DFT results

We ran PBEsol on a TmCo2B2C(100) slab in I4/mmm (6.9 Å film) and found that its mean nearest-neighbor separation is 1.806 Å, its slab thickness d between the centres of the outermost atoms is 5.435 Å and its shortest interatomic distance is 1.455 Å. When a SrAgZn2In(100) slab in Imm2 (4.3 Å film) is calculated with r2SCAN+SOC, the mean density of states in a window of roughly ±0.2 eV centred on E_F is 0.638 states/eV per atom. We ran SCAN+rVV10 on a neutral strontium vacancy defect (next to 6 Au and 6 Ga) in Sr3Mg2Au4Ga2 in P-3m1 (44-atom cell) and found that its mean density of states in a window of roughly ±0.4 eV centred on E_F is 0.483 states/eV per atom. When zirconium substituting for hafnium (12-fold site) in Hf6GeAs2 in P31m (1 in 18) is calculated with PBEsol, the energy of substitution is -0.10 eV. We ran PBEsol on a RuNi2Cu(11-20) slab in R3m (3.8 Å film) and found that its surface energy is 2.60 J m-2. When Ca4In3 in R-3 is calculated with PBEsol, the second-order elastic constant C33 is 76.31 GPa, the second-order elastic constant C44 is 19.34 GPa, the ν (Hill average) is 0.251, the polycrystalline longitudinal sound velocity is 3.877 km/s, the polycrystalline transverse sound velocity is 2.236 km/s and the Debye temperature from elastic wave velocities is 241.9 K. We ran vdW-DF on the (001) surface of Ba4InO in I41/a (18.0 Å film) and found that its work function φ is 0.40 eV. When a CsPbBiCl6(11-20) slab in P312 (14.6 Å film) is calculated with HSE06, the theoretical lowest direct bandgap is 4.554 eV. When NbWMo6 in P4/mmm is calculated with MGGAC, the mean density of states in a window of roughly ±0.4 eV centred on E_F is 0.485 states/eV per atom. We ran r²SCAN on Fe6B2Si in Immm and found that its mean density of states in a window of roughly ±0.4 eV centred on E_F is 0.589 states/eV per atom, its spin polarization near the Fermi level is -36.39 % and its largest on-site spin moment is 2.580 Bohr magnetons. We ran vdW-DF on a (110)-oriented film of Ti4IrCu (about 8 Å thick, with Au for the outermost Cu) and found that its net magnetization is 0.17 Bohr magnetons per atom. We ran PBEsol on Ag2HgGeS2Te2 in Fmm2 and found that its mean density of states in a window of roughly ±0.4 eV centred on E_F is 0.140 states/eV per atom. When a PuIr2Si2(100) slab in P4/nmm (8.2 Å film) is calculated with PBEsol (remark: not the ground state), the surface energy is 1.91 J m-2. When GdPd2Ga3 in P6/mmm is calculated with PET-OMat-S (machine-learned potential), the atomic volume is 18.1 Å^3/atom. We ran PBEsol on sodium substituting for zirconium in Be17Zr2 in R-3m (1 in 4) and found that its mean density of states in a window of roughly ±0.4 eV centred on E_F is 0.178 states/eV per atom. We ran HSE06 on Ga2Ge2O7 in P2_1/c and found that its theoretical lowest direct bandgap is 4.556 eV. When an ordered Sn0.2Ge0.8S0.2Se0.8(11-20) slab in R3m (3.9 Å film) is calculated with r²SCAN, the VBM depth below vacuum is 5.04 eV. When a neutral Yb-on-K antisite in CsK2YbP2O8 in P-3m1 (28-atom cell, from the pure elements) is calculated with MACE-MPA-0 (machine-learned potential) (remark: doubtful: the result may have an error that comes from the set-up or the analysis), the E_form is -3.61 eV. We ran HSE06 on a neutral gold vacancy defect (next to 12 Au) in Au4Ag in I4/mmm (25-atom cell, Ag-rich) (remark: doubtful: it includes the strain energy of another functional's geometry) and found that its E_form is 0.56 eV. When the (110) surface of TiNi2Al in Fm-3m (6.2 Å film) is calculated with r²SCAN, the surface energy is 1.97 J m-2. When tin substituting for indium in MgHf4InC2 in P-6m2 (1 in 4) is calculated with r²SCAN, the energy of substitution is -0.25 eV. When a neutral O vacancy (site 2 of 8) in Cd3Ga2HfO8 in Cm (28-atom cell) is calculated with HSE12 (remark: doubtful), the theoretical max. energy gap near E_F is 1.278 eV. We ran r²SCAN on Cd2Sn2PAs3 in C2 and found that its a is 13.34 Å, its b is 6.108 Å and its lattice constant c is 6.077 Å. When calcium substituting for yttrium (18-fold site) in YPd3AuB in P6/mmm (1 in 6) is calculated with r²SCAN, the a is 5.461 Å, the lattice constant c is 7.580 Å, the doped-site bond distance d_avg, averaged over the 18 nearest neighbours is 3.126 Å and the relative change in mean atomic volume is 0.041 %. We ran SOGGA on potassium substituting for titanium in Ti2Rh in I4/mmm (1 in 18) and found that its energy of substitution is 5.83 eV. We ran PET-OMAD-S (machine-learned potential) on Ca2YZn3 in P4/mmm (remark: without LO-TO splitting) and found that its highest phonon wavenumber at q = 0 (without LO–TO splitting) is 180 cm^-1. We ran TM on a neutral titanium-on-niobium antisite (site 2 of 3) in Nb2TiC3 in C2/m (36-atom cell, from the pure elements) (remark: doubtful: it includes the strain energy of another functional's geometry) and found that its E_form is -0.57 eV. When a Pt7Ag2(0001) slab in P-31m (20.7 Å film) is calculated with WC, the mean density of states in a window of roughly ±0.2 eV centred on E_F is 1.157 states/eV per atom. When a MgIrCoAl(110) slab in F-43m (12.6 Å film) is calculated with HSE06 (remark: doubtful: it includes the strain energy of another functional's geometry), the surface energy is 0.88 J m-2. When a PdAuBi6(11-20) slab in R-3 (3.5 Å film) is calculated with PET-OMAD-S (machine-learned potential), the surface energy is 0.48 J m-2. We ran PBEsol on a (110)-oriented film of Mg2AuAg (about 9 Å thick) and found that its a is 4.619 Å, its b is 6.532 Å, its mean nearest-neighbor separation is 2.776 Å and its thickness excluding van der Waals radii is 7.034 Å. When C substituting for N (site 3 of 6) in Zr3Ti2NbN6 in P3m1 (16.7% C) is calculated with PBEsol, the mean density of states in a window of roughly ±0.4 eV centred on E_F is 0.348 states/eV per atom.